DFT results

Ta5Fe [P4/mmm] was studied in MS2, where its magnetic moment equals 0.09 μB/atom.